According to DFT-r2SCAN, a (121) slab of Er3Cu4Si4 [Immm, orthorhombic] (remark: on (121), nearest to Cu and Si) has a r2SCAN dissociative adsorption energy of CH4 (adjacent fragments) of 0.11 eV.

At the DFT-r2SCAN level, ScHf2As3Se6 [P-31m, trigonal] shows a calculated energy band gap of 0.00 eV.